Computed values

* C₄H₄MnN₈O₂ (space group P2₁/c): r2SCAN+rVV10 mean Bader basin volume (Mn) 9.4 Å³, mean Bader basin volume (C) 9.8 Å³, mean Bader basin volume (O) 13.4 Å³, mean Bader basin volume (N) 12.9 Å³, mean Bader basin volume (H) 4.8 Å³
* ordered Li₂Zr₀.₅Ti₀.₅O₃ (space group C2): r²SCAN mean Bader basin volume (Li) 3.1 Å³, mean Bader basin volume (Zr) 9.8 Å³, mean Bader basin volume (Ti) 6.7 Å³, mean Bader basin volume (O) 14.4 Å³
* InNi₆Ti (space group P4/mmm): r²SCAN mean Bader basin volume (Ti) 8.8 Å³, mean Bader basin volume (Ni) 12.2 Å³, mean Bader basin volume (In) 14.0 Å³
* Au₂ScSi₂Y (space group P3m1): r²SCAN mean Bader basin volume (Y) 15.2 Å³, mean Bader basin volume (Sc) 10.9 Å³, mean Bader basin volume (Au) 25.6 Å³, mean Bader basin volume (Si) 18.5 Å³
* Ir₂La₈Ru₃ (space group C2/m): r²SCAN mean Bader basin volume (La) 28.2 Å³, mean Bader basin volume (Ru) 31.6 Å³, mean Bader basin volume (Ir) 35.4 Å³
* Nb₄O₁₂V (space group P1): r2SCAN+U mean Bader basin volume (Nb) 9.3 Å³, mean Bader basin volume (V) 7.1 Å³, mean Bader basin volume (O) 14.2 Å³
* Ca₂Ga₁₀Pt (space group I4/mmm): r²SCAN mean Bader basin volume (Ca) 14.8 Å³, mean Bader basin volume (Pt) 23.5 Å³, mean Bader basin volume (Ga) 19.7 Å³
* Cs6Au2ICl3 (space group C2/m): r2SCAN+rVV10 mean Bader basin volume (Cs) 40.4 Å³, mean Bader basin volume (Au) 52.0 Å³, mean Bader basin volume (I) 59.9 Å³, mean Bader basin volume (Cl) 40.2 Å³
* CuNi₂Zr₂ (space group P4/mbm): r²SCAN mean Bader basin volume (Zr) 13.9 Å³, mean Bader basin volume (Ni) 16.4 Å³, mean Bader basin volume (Cu) 17.4 Å³
* Cr2B3 (space group Cmcm): r²SCAN mean Bader basin volume (Cr) 8.5 Å³, mean Bader basin volume (B) 7.6 Å³
* MgTaOsAl (space group F-43m): r²SCAN mean Bader basin volume (Mg) 5.0 Å³, mean Bader basin volume (Ta) 16.3 Å³, mean Bader basin volume (Os) 32.3 Å³, mean Bader basin volume (Al) 8.2 Å³
* BaCrF₆Na (space group P312): r2SCAN+U mean Bader basin volume (Na) 7.8 Å³, mean Bader basin volume (Ba) 26.5 Å³, mean Bader basin volume (Cr) 7.5 Å³, mean Bader basin volume (F) 16.7 Å³
* Cu₉Mg₂Nd (space group P6₃/mmc): r²SCAN mean Bader basin volume (Nd) 18.6 Å³, mean Bader basin volume (Mg) 6.4 Å³, mean Bader basin volume (Cu) 15.9 Å³
* CoCO₃ (cobalt carbonate) (space group R3̄c): r2SCAN+U mean Bader basin volume (Co) 9.2 Å³, mean Bader basin volume (C) 2.8 Å³, mean Bader basin volume (O) 11.6 Å³
* C₂₀H₁₃BrClN₃O (space group P1̄): r2SCAN+rVV10 mean Bader basin volume (C) 10.0 Å³, mean Bader basin volume (H) 6.3 Å³, mean Bader basin volume (O) 18.2 Å³, mean Bader basin volume (N) 13.9 Å³, mean Bader basin volume (Br) 37.8 Å³, mean Bader basin volume (Cl) 28.6 Å³
* Cl₆EuK₂Li (space group Fm3̄m): r2SCAN+rVV10 mean Bader basin volume (K) 24.3 Å³, mean Bader basin volume (Li) 3.4 Å³, mean Bader basin volume (Eu) 16.2 Å³, mean Bader basin volume (Cl) 33.8 Å³